PET-OMAD-S+D3(BJ) (machine-learned potential) run on ordered MgSe0.8Te0.2 (I4/m, #87) finished: bulk modulus = 65 GPa
MACE-MPA-0 (machine-learned potential) run on CsErO2 (R-3m, #166) finished: bulk modulus = 80 GPa
PET-OMat-S (machine-learned potential) run on Cr2Rh2CoNi (Pm, #6) finished: bulk modulus = 203 GPa
PET-OMat-S (machine-learned potential) run on Hf2AlSi2 (Immm, #71) finished: bulk modulus = 138 GPa
SevenNet-l3i5 (machine-learned potential) run on BaIrSnO6 (P312, #149) finished: bulk modulus = 79 GPa
DFT (PBEsol) run on CaCu6Ge2 (P4/mmm, #123) finished: bulk modulus = 107 GPa
DFT (PBEsol) run on Ca4S3 (R-3m, #166) finished: bulk modulus = 46 GPa
rigid-ion Morse (force field) run on zinc metatitanate (Pnma, #62) finished: bulk modulus = 168 GPa